First-principles data

[binary-encounter-Bethe (BEB) theory on G0W0 levels//ωB97X-D3(BJ)] gaseous TaCl, name: tantalum monochloride (remark: not checked against measurements; a ground state's spin is unsure): electron-impact ionization rate constant (Maxwellian EEDF, T_e = 2 eV) = 1.4e-15 m³/s, electron-impact ionization rate constant (Maxwellian EEDF, T_e = 3 eV) = 7e-15 m³/s, electron-impact ionization rate constant (Maxwellian EEDF, T_e = 5 eV) = 3e-14 m³/s, electron-impact ionization rate constant (Maxwellian EEDF, T_e = 10 eV) = 1.1e-13 m³/s
[optB88-vdW on rev-vdW-DF2 geometries] clean TiO2 anatase (101), ordered monolayer of the thiol C12H10S (R-SH → RS* + H*, R = biphenyl-4-yl, H* on a surface anion) (remark: not checked against measurements; a small difference, which magnifies errors; at one density or more, protons moved, so the layer isn't quite the equation's product): reaction energy per additional molecule as coverage goes from 3.45 to 5.17 nm⁻² (negative if favourable) = -0.4 eV
[CCSD(T)//ωB97X-D3(BJ)] gas-phase dissociative electron attachment e⁻ + Co(CO)(NO)(CNMe) → Co(CO)(NO) + CNMe⁻ (as loosely held pieces), CNMe: methyl isocyanide (remark: not checked against measurements; some of this molecule's thresholds have a large triples correction): thermochemical onset at 0 K = 2.03 eV
[r2SCAN+rVV10] α-Al2O3(0001) (hydroxylated, bridging OH: 15.3 nm⁻²), band of the C-C stretch of CH bonded to two C and Hf (mixed with the C-C stretch of CH bonded to two C; bend of CH bonded to two C and Hf; the 3rd highest in wavenumber of 4 such; one mode per cell) at the reacting site after the step O-H* + Hf(MeCp)2Me(OMe) → O-Hf(MeCp)2(OMe)* + CH4, 1.4 nm² per periodic cell (remark: the product may have lower forms): fraction of the band's vibrational character from the assigned motion = 33 %
[r2SCAN] amorphous Ga-Zn mixed oxide with a molar Ga-to-Zn ratio of 1:2, O atom (bonded to 2 Ga and 1 Zn; 3.28 Å from the defect) at an O vacancy (charge +2; the missing O was bonded to 1 Ga and 3 Zn; nearest metals Zn at 2.3 Å, Zn at 2.4 Å, Zn at 2.7 Å, Ga at 3.0 Å and Ga at 3.5 Å) (remark: such values missed their lab check; a learned potential made the glass): ¹⁷O C_Q = 4.69 MHz, EFG asymmetry parameter η = 0.83
[rev-vdW-DF2] clean AlN(10-10), ordered monolayer of the sulfonic acid C8H18O3S (R-SO3H → RSO3* + H*, R = octyl, H* on a surface anion), 4.32 × 10¹⁴ molecules/cm², 2 per cell (remark: this kind of calculation missed its lab check; such changes were mostly too negative): work function change upon coating (vacuum level shift, no band bending) = -0.66 eV
[r2SCAN] non-crystalline In–Ga–Zn oxide with [In]:[Ga]:[Zn] = 3:2:1, Ga atom (bonded to 4 O; 3.81 Å from the defect) at an O vacancy with one H 2.9 Å away (charge -1; as H on metal; the missing O was bonded to 1 In, 1 Ga and 2 Zn; the metals nearest to the vacant site are Ga at 1.7 Å, In at 1.9 Å, Zn at 2.2 Å, Zn at 2.3 Å and In at 3.6 Å) (remark: not checked against measurements; a learned potential made the glass; it may ionize in a larger cell; metals trap two of the electrons, and in HSE06 such forms are almost never as stable as charge +1; without the cell's charged background, about 0.2 eV higher per unit of positive charge; with the core hole its sign may differ): initial-state contribution to the Ga 1s binding energy shift from the average over Ga atoms in the defect-free film = -0.35 eV, initial-state Ga 1s core-level shift (CLS) from the same atom's binding energy in the pristine structure = -0.11 eV
[r2SCAN with half a core hole] amorphous Ga-Zn oxide (Ga:Zn = 2:1), O atom (neighbours Ga at 1.81 Å (which has 4 O), Ga at 1.87 Å (4 O), Ga at 1.92 Å (5 O)), defect-free, quenched sample 7, 1 eV broadening, energy scale calibrated to ZnO's measured peak (remark: such values missed their lab check; a learned potential made the glass): O K-edge absorption onset at a cross section of 0.25 Mb = 532.79 eV, center of gravity of the O K-edge absorption from 528 to 548 eV = 539.73 eV, position of the 1st of 4 absorption peaks at the O K edge = 535.9 eV, O K-edge photoabsorption peak location (no. 2 of 4) = 538.3 eV, energy of the 3rd of 4 peaks in the O K-edge XAS spectrum = 540.5 eV, O K-edge XAS peak position (4th of 4 peaks) = 542.6 eV
[r2SCAN on HSE06 geometries] monoclinic ZrO2 (P2_1/c), Ti_{Zr}-F_{i}, charge -2, spin 1/2, about C1 symmetry, nucleus: Ti with 7 O at 1.97 to 2.44 Å, part of the defect and with the most spin: N↑ − N↓ in the atom's Voronoi cell = 0.869 electrons
[LDA] wurtzite-structure GaN containing 16.7 at.% calcium and 16.7 at.% hafnium relative to total cations, Ga32Ca8Hf8N48 SQS (one configuration), (0001) film strained biaxially by 0%, homogeneous +P to -P or reverse switching through the layered hexagonal structure (remark: the same calculation in r2SCAN+rVV10 missed its lab check; real films switch at far lower fields): intrinsic coercive field from max. dE/dP along the path, forward switching = 25.4 MV/cm, E_c,int from the path's maximum slope, backward direction = 26.1 MV/cm
[harmonic transition-state theory on RPBE//rev-vdW-DF2] decomposition of SiH3CH3* to SiH2CH3* + H* over Co/Si-terminated CoSi(100) in the presence of preadsorbed atomic chlorine (8.5 atoms/nm²), slab cell with a surface area of 1.17 nm² (remark: the surface itself rearranges): decadic logarithm of the reactive sticking coefficient at 300 °C in the absence of blocking by the layer = -22.0
[rev-vdW-DF2] H2(ads) on CH2CHCHCH2-precovered Mo(110) with a CH2CHCHCH2 areal density of 1.8 × 10^14 cm⁻², slab cell with a surface area of 1.12 nm² (remark: the layer has a lower arrangement that the search missed): shortest H–Mo bond length between adsorbate and surface = 1.89 Å, H–H bond length in the adsorbate = 0.89 Å
[r2SCAN+rVV10 with HSE06 band edges] orthorhombic MoO3, point defect W_{i}, growth conditions chosen to minimise the dopant's formation energy, W chemical potential -4.62 eV referenced to the element (remark: a lower state may be missing; not checked against measurements): defect formation energy at the valence band maximum (q = +4) = -6.06 eV, defect formation energy at the valence band maximum (q = +3) = -4.30 eV, defect formation energy at the valence band maximum (q = +2) = -1.59 eV, defect formation energy at the valence band maximum (q = 0) = 3.67 eV
[PBEsol ΔSCF on r2SCAN geometries] m-HfO2(010) with TiN(001) top and bottom electrodes and 3.7 additional O atoms per nm², N atom (bonded to 5 Ti at 2.05 to 2.10 Å; 2.2 Å from the defect's centre; 4.2 Å into the electrode from the electrode's outer plane) at a Ti vacancy (4.2 Å into the electrode from the electrode's outer plane) in a stack (remark: atoms' shifts narrowly missed their lab check; one small model of the interface): N 1s core-electron binding energy (CEBE) from the Fermi level, with one-line calibration to experiment = 396.80 eV, N 1s XPS chemical shift from the mean line of the electrode interior in the defect-free stack = -0.58 eV, N 1s binding energy shift due to initial-state effects, relative to the line averaged over the electrode interior before the defect is introduced = -0.53 eV, core-hole relaxation part of the N 1s chemical shift with respect to the average line inside the electrode in the pristine structure = -0.05 eV
[TASK] O_i point defect near the interface of a-HfO2 on a-InGa3Zn2O8, depth 1.0 Å in a-InGa3Zn2O8 from interface 2, q = +2: 1 Hf, 1 In and 2 O neighbours, q = -2: 2 Hf and 1 In neighbours (remark: one site in one model; the defect moves or rebonds away from this site; the same calculation in HSE06 missed its lab check): effective correlation energy U_eff at charge state 0 = 1.73 eV
[HSE06 (partly with r2SCAN force constants) + T-matrix and Boltzmann transport] ZnInGaO4 (R3m), Gd on In's site, ordered model, neutral, 1e20 defects/cm³, averaged over directions (remark: the same calculation in r2SCAN missed its lab check; the real, disordered material conducts heat much less well; probably a little high, from the phonon mesh): relative decrease in lattice thermal conductivity κ_L at 300 K = 9.5 %, Δ(1/κ) at 300 K = 4.3 m K/kW
[LAK on r2SCAN geometries] SnO2 (P42/mnm) with I on 2.08% of the O sites (1.1×10²¹ cm⁻³), periodic array of neutral dopants, at the undoped r2SCAN lattice, site symmetry m, no spin-orbit coupling (remark: the same calculation in HSE06 missed its lab check; another form is close in energy, and other methods may prefer it): m*_e,opt = 0.410 mₑ, plasma energy E_p without background dielectric screening = 1.97 eV
[r2SCAN+rVV10] shorted metal-ferroelectric-metal structure of Pca2_1 Hf0.5Zr0.5O2(001) with Ti-terminated TiN(111) as top and bottom electrodes, 8 cation planes thick, ordered alloy, rock-salt TiN strained to fit the film, abrupt single-domain model, polarization counted from cubic fluorite, with 1/2 O added and 1/2 H added for each outermost cation at its top interface, polarized away from the top interface, at the interface that the polarization points toward (remark: not checked against measurements; the film became distorted at an interface; the film reconstructed here): out-of-plane separation Δz between the film's outermost cations and the electrode's terminating plane = 2.63 Å, intralayer buckling of the electrode's 1st layer = 0.17 Å, Bader charge per unit area of the electrode half nearer the interface = 5.89 e/nm², average Bader charge of the film's outermost O atoms = -1.41 e, maximum O–cation rumpling at the film's termination (positive for O outward) = 1.54 Å
[r2SCAN+rVV10] P21/c-phase Hf0.5Zr0.5O2 with 6.25% of the cation sites taken by Y and 3.12% of the anion sites taken by H, zero external stress, random alloy modelled by one Hf15Zr15Y2O62H2 SQS: average Bader charge of Y = 2.22 e, average Bader charge of Hf = 2.72 e, average Bader charge of Zr = 2.68 e, average Bader charge of O = -1.36 e, average Bader charge of H = -0.64 e
[r2SCAN molecular dynamics] BN (F-43m), lattice N atom given an initial recoil energy, 184-atom simulation box at 0 K, one trajectory at recoil energy 35.7 eV, 4 bonded B neighbours, knock-on along [-0.2 -1 -0.57] at 29° to the direction towards one of them, B atom 1.4 Å forward along the recoil axis and 0.8 Å off it: PKA displacement at t = 26.31 fs = 2.40 Å, PKA displacement at t = 39.61 fs = 2.49 Å, PKA displacement at t = 59.68 fs = 2.03 Å, PKA displacement at t = 88.36 fs = 2.14 Å, PKA displacement at t = 130.5 fs = 2.17 Å
[RPBE on r2SCAN+rVV10 geometries] shorted Hf0.5Zr0.5O2-based FeCAP (Pca21 phase, (111) orientation) with Pt(111) electrodes, 6 cation planes thick, ordered alloy, fcc Pt strained to fit the film, abrupt single-domain model, polarization counted from cubic fluorite, with 1/2 H added for each outermost cation at its top interface (remark: not checked against measurements; an electrode reconstructed): Δ[(φ_n,top + φ_n,bottom)/2] between polarization states (up − down) = 0.06 eV, energy of the up-polarized state relative to the down-polarized state = 0.07 J m⁻²
[r2SCAN+rVV10] amorphous In2O3, reaction In-O + H2 → In-H + H-O of one molecule with one In-O bond, at one 2.13 Å bond picked for a low transition state, with the attacked In bonded to 5 O, and the leaving O to 4 In at angles of 102°, 112° and 141° to the bond, at the transition state (remark: a learned potential made the glass; other bonds change too; reducing the cations instead may be far more favourable): partial charge of the attacked indium from Bader analysis = 1.88 e, net Bader charge on the departing O = -1.22 e, Bader charge of the molecule's attacking hydrogen = -0.11 e, q_Bader(transferred H) = 0.10 e
[optB88-vdW//rev-vdW-DF2] reaction Al(EtCp)Cl* → AlCl* + (EtCp)* on Al/Ru-terminated RuAl(110) (remark: the same calculation in rev-vdW-DF2 missed its lab check; an adsorbate's ring lies on the surface, and has nearly left its metal): intrinsic activation energy of the surface step, from the adsorbed reactant = 0.11 eV
[rev-vdW-DF2] adsorbed atomic F on Si-terminated, (112)-oriented tetragonal WSi2 predosed with O to a coverage of 4.8 × 10¹⁴ atoms/cm², slab cell with a surface area of 1.24 nm² (remark: this method missed its lab check on clean surfaces; the surface itself rearranges): adsorption energy E_ads (negative = bound) = -5.91 eV, adsorption energy relative to that on the clean surface (positive = destabilized) = -0.25 eV